Calculated properties

[r²SCAN] Ag4Pb [C2/m] (remark: doubtful: the cells may differ in a second way, such as a distortion that only some of them made, so their differences needn't come from the stated change): density of states within about 0.2 eV of the Fermi energy = 0.245 states/eV per atom
[PBEsol] ScAuTe2 [R-3m], on the lattice of ScInTe2: density of states within about 0.2 eV of the Fermi energy = 0.379 states/eV per atom, average Fermi velocity = 3.751 10⁵ m/s, C11 = 32.30 GPa, C12 = 31.47 GPa, C13 = 18.13 GPa, C33 = 45.73 GPa
[r²SCAN] Cd2SeSn3Te4 [R3m]: density of states within about 0.2 eV of the Fermi energy = 0.063 states/eV per atom
[r²SCAN] Ba2FeO6Ta [P4/mmm] (remark: not the ground state): density of states within about 0.2 eV of the Fermi energy = 0.153 states/eV per atom, spin polarization around the Fermi energy = -71.10 %, largest local magnetic moment (spin contribution) = 3.980 Bohr magnetons
[PBEsol] Ni3Y2 [Cmce]: density of states within about 0.2 eV of the Fermi energy = 0.725 states/eV per atom, Voigt–Reuss–Hill shear modulus = 29.69 GPa, VRH Young's modulus = 81.73 GPa, Poisson's ratio (Voigt–Reuss–Hill average) = 0.376, polycrystalline longitudinal sound velocity = 4.635 km s⁻¹, polycrystalline shear wave velocity = 2.063 km s⁻¹
[optB88-vdW] AlGaRh2Zr2 [P-6m2]: density of states within about 0.2 eV of the Fermi energy = 0.639 states/eV per atom
[PBEsol+D3(BJ)] AlSb [P63/mmc]: density of states within about 0.2 eV of the Fermi energy = 0.370 states/eV per atom, average Fermi velocity = 8.162 10⁵ m/s
[PBEsol] AlSe [Fm-3m]: density of states within about 0.2 eV of the Fermi energy = 0.451 states/eV per atom, average Fermi velocity = 8.613 10⁵ m/s